{"formula": "interstitial-type H defect near the boundary of non-crystalline La2O3 on non-crystalline SiO2", "case": "4.2 Å into the amorphous SiO2 from interface 1, bonded to 1 O at charge +1, bonded to 1 Si at charge -1", "xc": "r2SCAN", "remark": "one site in one model; shallow levels aren't counted; its depth differs with its charge", "most stable defect charge state with the Fermi energy at the amorphous La2O3 valence-band edge [e]": 1, "stable charge state at the CBM of amorphous La2O3 [e]": -1}